{"formula": "bilayer of GaSe-type Ga2SSe (S-Ga-Ga-Se from the bottom) on SnS2 in AbC BccB stacking", "case": "sites labeled bottom to top, uppercase for anions and lowercase for cations, strained to the same lattice parameter", "xc": "HSE06 on r²SCAN+rVV10 geometries", "remark": "not checked against measurements", "calculated electronic band gap [eV]": 1.63}
{"formula": "wz-Al0.67Sc0.33N alloyed with P at an anion fraction of 2.08%", "case": "zero stress, single Al32Sc16PN47 SQS, lowest-energy unconstrained switching path found, 48 f.u. reversed", "xc": "HSE06 on r²SCAN+rVV10 geometries", "calculated electronic band gap (at the transition state) [eV]": 3.65}
{"formula": "bilayer of GaSe-type GaInSe2 (Se-Ga-In-Se from the bottom) on SnSe2 in AbC AccA stacking", "case": "sites labeled bottom to top, uppercase for anions and lowercase for cations, strained to the same lattice parameter", "xc": "optB86b-vdW", "remark": "not checked against measurements", "calculated electronic band gap [eV]": 0.52}
{"formula": "polar orthorhombic (Pca21) HfO2 with Y on 6.25% of the cation sites and compensating vacancies on 1.56% of the O sites", "case": "(111) film at +3% biaxial strain, one quasi-random Hf30Y2O63 cell, uniform polarization reversal through the tetragonal structure", "xc": "HSE06 on r²SCAN+rVV10 geometries", "remark": "the tetragonal structure is no minimum here, so the path may pass by others", "calculated electronic band gap (at the transition state) [eV]": 5.15}
{"formula": "perovskite SrHfO3 with 1 Mg for Hf and 1 W for Hf in 8 formula units", "case": "lowest arrangement found, stress-free, space group P-1", "xc": "DD-PBE0 on r²SCAN+rVV10 geometries", "remark": "not checked against measurements", "calculated electronic band gap [eV]": 4.09}
{"formula": "orthorhombic Pbcn (No. 60) HfO2 with an uncompensated O-vacancy fraction of 1.56% of the O sites", "case": "pseudomorphic to the polar phase's (001) plane biaxially strained by 0%, adopting its own minimum-energy orientation, Hf32O63 cell", "xc": "GGA-PBEsol", "remark": "not checked against measurements", "calculated electronic band gap (counting any defect levels) [eV]": 1.73}
{"formula": "single-layer PtSe2 stacked on polar single-layer Al2Se3 with the α-In2Se3 structure", "case": "(1×1)/(1×1) heterostructure, polar layer lattice-matched by strain and polarized away from the PtSe2 on its six-coordinate side", "xc": "optB86b-vdW", "remark": "not checked against measurements", "calculated electronic band gap [eV]": 0.72}
{"formula": "w-Al0.67Sc0.33N:(Si,C) with Si substituting 4.17% of cations and C substituting 4.17% of anions", "case": "zero external stress, single Al30Sc16Si2C2N46 SQS cell, concerted ferroelectric switching via layered hexagonal geometry", "xc": "HSE06 on r²SCAN+rVV10 geometries", "calculated electronic band gap (at the transition state) [eV]": 2.22}
{"formula": "antipolar Pbca phase of ZrO2 with 6.25% cation-site Al and 3.12% anion-site Cl substitution", "case": "zero stress, one Zr30Al2O62Cl2 special quasirandom structure (SQS)", "xc": "DFT-LDA", "remark": "not checked against measurements", "calculated electronic band gap (counting any defect levels) [eV]": 3.59}
{"formula": "lanthanum- and hydrogen-doped tetragonal ZrO2 (space group P42/nmc) with La on 3.12% of the cation sites and H on 1.56% of the anion sites", "case": "zero stress, one Zr31LaO63H special quasirandom structure (SQS)", "xc": "HSE06 on r²SCAN+rVV10 geometries", "remark": "not checked against measurements", "calculated electronic band gap (counting any defect levels) [eV]": 5.43}
{"formula": "Tb-substituted polar orthorhombic ZrO2 with Tb on 18.8% of cation sites and 4.69% of the O sites vacant to compensate it", "case": "zero stress, one Zr26Tb6O61 special quasirandom structure (SQS)", "xc": "HSE06 on r²SCAN+rVV10 geometries", "remark": "not checked against measurements; the polar phase is strongly distorted; a more distorted form of the stress-free polar phase is lower; 4f levels left out", "calculated electronic band gap (counting any defect levels) [eV]": 5.02}
{"formula": "m-phase HfO2 (P21/c), La dopant at 6.25% of cation sites, O vacancies at 1.56% (charge-compensating) and 1.56% (uncompensated) of O sites", "case": "zero stress, one Hf30La2O62 special quasirandom structure (SQS)", "xc": "HSE06 on r²SCAN+rVV10 geometries", "remark": "not checked against measurements", "calculated electronic band gap (counting any defect levels) [eV]": 1.27}
{"formula": "ferroelectric Pca21-phase ZrO2 with uncompensated V_O (3.12% of O sites)", "case": "biaxially strained (+2%) (111) film, Zr32O62 cell, single-domain polarization reversal passing through the tetragonal phase", "xc": "HSE06 on r²SCAN+rVV10 geometries", "calculated electronic band gap (at the transition state) [eV]": 1.95}
{"formula": "Ba-substituted polar orthorhombic HfO2 with Ba on 6.25% of cation sites and 3.12% of the O sites vacant to compensate it", "case": "coherent with the (001) plane of the polar phase at +2% biaxial strain, in its own most stable orientation, one SQS supercell (Hf30Ba2O62)", "xc": "r²SCAN+rVV10", "remark": "not checked against measurements", "calculated electronic band gap (counting any defect levels) [eV]": 4.39}
{"formula": "bilayer of PtSSe (Se-Pt-S from the bottom) on PtSSe (S-Pt-Se from the bottom) in AbC BcA stacking", "case": "stacking order: bottom → top, anions: uppercase", "xc": "HSE06 on r²SCAN+rVV10 geometries", "remark": "not checked against measurements", "calculated electronic band gap [eV]": 1.81}
{"formula": "RP-structured Ba4Ti3O10", "case": "(001) film, -2% biaxial strain, Fmm2", "xc": "DD-PBE0 on r²SCAN+rVV10 geometries", "remark": "not checked against measurements", "calculated electronic band gap [eV]": 3.33}
{"formula": "aluminum- and chlorine-doped tetragonal ZrO2 (space group P42/nmc) with Al on 3.12% of the cation sites and Cl on 1.56% of the anion sites", "case": "zero stress, one Zr31AlO63Cl special quasirandom structure (SQS)", "xc": "HSE", "remark": "not checked against measurements", "calculated electronic band gap (counting any defect levels) [eV]": 5.56}
{"formula": "Sr-substituted polar orthorhombic Hf0.5Zr0.5O2 with Sr on 3.12% of cation sites and 1.56% of the O sites vacant to compensate it", "case": "(001) layer under equibiaxial strain of +1%, one Zr16Hf15SrO63 special quasi-random cell, domain-wall-free switching through Pbcm with oxygen displaced across the cation layers", "xc": "HSE06 on r²SCAN+rVV10 geometries", "calculated electronic band gap (at the transition state) [eV]": 4.80}
{"formula": "SnSSe/ZrSe2 heterobilayer (top/bottom) in AbC/AcB stacking, upper layer S-Sn-Se bottom to top", "case": "sites labeled bottom to top, uppercase for anions and lowercase for cations, strained to the same lattice parameter", "xc": "HSE06 on r²SCAN+rVV10 geometries", "remark": "not checked against measurements", "calculated electronic band gap [eV]": 0.88}
{"formula": "orthorhombic antipolar ZrO2 (space group No. 61, Pbca) containing tin on 6.25% of its cation sites", "case": "coherent with the (001) plane of the polar phase at 0% biaxial strain, in its own most stable orientation, one SQS supercell (Zr30Sn2O64)", "xc": "HSE06 on r²SCAN+rVV10 geometries", "remark": "not checked against measurements", "calculated electronic band gap (counting any defect levels) [eV]": 5.29}
{"formula": "polar orthorhombic (Pca21) Hf0.5Zr0.5O2 with Ba on 3.12% of the cation sites and compensating vacancies on 1.56% of the O sites", "case": "clamped to the polar phase's (111) plane at +2% biaxial strain, in its own lowest orientation, one quasi-random Zr16Hf15BaO63 cell", "xc": "HSE06 on r²SCAN+rVV10 geometries", "remark": "not checked against measurements", "calculated electronic band gap (counting any defect levels) [eV]": 5.37}
{"formula": "Sc,H-codoped polar orthorhombic ZrO2 (Pca2₁) with Sc on 3.12% of cation sites and H on 1.56% of anion sites", "case": "no applied stress, one quasirandom Zr31ScO63H supercell, single-domain homogeneous reversal by way of the T phase (P4_2/nmc)", "xc": "HSE06 on r²SCAN+rVV10 geometries", "calculated electronic band gap (at the transition state) [eV]": 5.57}
{"formula": "cubic zinc-blende AlN with 12.5% of the cations substituted by Mg and 12.5% by Ge", "case": "zero stress, one Al36Mg6Ge6N48 special quasirandom structure (SQS)", "xc": "HSE06 on r²SCAN+rVV10 geometries", "remark": "this method missed its lab check", "calculated electronic band gap (counting any defect levels) [eV]": 3.69}
{"formula": "Mg-substituted polar orthorhombic Hf0.5Zr0.5O2 with Mg on 6.25% of cation sites and 3.12% of the O sites vacant to compensate it", "case": "(111) film, 0% biaxial strain, Hf15Zr15Mg2O62 SQS cell, homogeneous polarization switching via the tetragonal phase", "xc": "HSE06 on r²SCAN+rVV10 geometries", "remark": "the tetragonal structure is distorted", "calculated electronic band gap (at the transition state) [eV]": 5.66}
{"formula": "Pca2₁ ZrO2 with Y on 6.25% and Nb on 6.25% of the cation sites", "case": "(001) layer under equibiaxial strain of +2%, one Zr28Y2Nb2O64 special quasi-random cell, domain-wall-free switching through Pbcm with oxygen displaced across the cation layers", "xc": "HSE06 on r²SCAN+rVV10 geometries", "calculated electronic band gap (at the transition state) [eV]": 4.44}
{"formula": "(Ga, Gd) co-doped layered hexagonal AlN with 8.33% Ga and 8.33% Gd on the cation sites, layers held flat", "case": "zero stress, one Al40Ga4Gd4N48 special quasirandom structure (SQS)", "xc": "GGA-PBEsol", "remark": "the same calculation in HSE06 missed its lab check; 4f levels left out", "calculated electronic band gap (counting any defect levels) [eV]": 2.55}
{"formula": "SrO:Be (rock salt, 2 Be_Sr in 16 f.u.)", "case": "single SQS, zero stress, space group P-1", "xc": "DD-PBE0 on r²SCAN+rVV10 geometries", "remark": "not checked against measurements", "calculated electronic band gap [eV]": 6.02}
{"formula": "polar orthorhombic (Pca21) Hf0.5Zr0.5O2 with Ga on 12.5% of the cation sites and compensating vacancies on 3.12% of the O sites", "case": "(001) film at -2% biaxial strain, one quasi-random Hf14Zr14Ga4O62 cell, lowest unconstrained path found for polarization reversal in 32 formula units", "xc": "HSE06 on r²SCAN+rVV10 geometries", "calculated electronic band gap (at the transition state) [eV]": 4.97}
{"formula": "AP-stacked CdI2-type CaCl2 bilayer in the AbC AcB registry", "case": "stacking order: bottom → top, anions: uppercase", "xc": "rev-vdW-DF2", "remark": "not checked against measurements", "calculated electronic band gap [eV]": 5.45}
{"formula": "Zn and Ge co-doped wurtzite AlN (16.7% and 16.7% of cation sites, respectively)", "case": "zero stress, single Al32Zn8Ge8N48 SQS, lowest-energy unconstrained switching path found, 48 f.u. reversed", "xc": "HSE06 on r²SCAN+rVV10 geometries", "calculated electronic band gap (at the transition state) [eV]": 3.08}
{"formula": "La-substituted polar orthorhombic HfO2 with La on 6.25% of cation sites and 1.56% of the O sites vacant to compensate it", "case": "(001) film biaxially strained by -1%, one Hf30La2O63 SQS, P reversal in 32 f.u., lowest path found, path unconstrained", "xc": "HSE06 on r²SCAN+rVV10 geometries", "calculated electronic band gap (at the transition state) [eV]": 5.06}
{"formula": "an α-In2Se3-type monolayer of AlGaSeTe2 (Te-Al-Se-Ga-Te from the bottom)", "case": "the polar form is the one with its fourfold metal below, in the reversed form with its fourfold metal above, on the polar form's lattice", "xc": "r²SCAN+rVV10", "remark": "not checked against measurements; the polar form is unstable", "calculated electronic band gap [eV]": 1.03}